DFT results

| Formula | Case | Theory | Remark | Result |
|---|---|---|---|---|
| CO adsorbed on the bare (111) facet of Rh | 1.01 intact molecules per nm² | vdW-DF2 | the same calculation in r2SCAN+rVV10 missed its lab check | ΔE$_{ads}$ (negative means binding) -1.32 eV |
| AlH3(N(CH3)3) adsorbed on Al-terminated θ-CuAl2(001) precovered with 21.9 Cu per nm² | 1.46 nm² cell | optB88-vdW//rev-vdW-DF2 | the same calculation in rev-vdW-DF2 missed its lab check on clean surfaces; the surface itself rearranges; the layer rearranges into a lower form than its reference; an adsorbed state may be short-lived; it may split as it lands; the layer has a lower arrangement that the search missed; the layer is metastable | binding energy to the surface (negative if bound) -2.43 eV; adsorption energy penalty vs. the clean surface (positive = weaker binding) -0.71 eV |